First-principles data

We ran PBEsol on ZnGePAs [P3m1] (remark: without LO-TO splitting) and found that its top zone-centre optical mode is 365 1/cm.